DFT results

We ran r2SCAN meta-GGA on V2Cu3Ir3 (P-6m2) and found that its ρab (phonon-limited, 300 K) is 46.42 μΩ·cm, its phonon-limited electrical resistivity ρc at 300 K is 26.25 μΩ·cm, its e-ph coupling constant is 0.395 and its conduction-electron mean free path at 300 K is 4.574 nm.

When Ag3AlGa2Se6 (C2) is calculated with r2SCAN meta-GGA, the heat of formation is -0.57 eV/atom.

When ordered InP0.75Sb0.25 (P-43m) is calculated with DFT (PBEsol), the atomic volume is 27.6 Å³ per atom.

We ran HSE06 hybrid DFT on BaTiAs2 (P63/mmc) and found that its average DOS within approximately ±0.2 eV of the Fermi level is 0.173 states/eV per atom.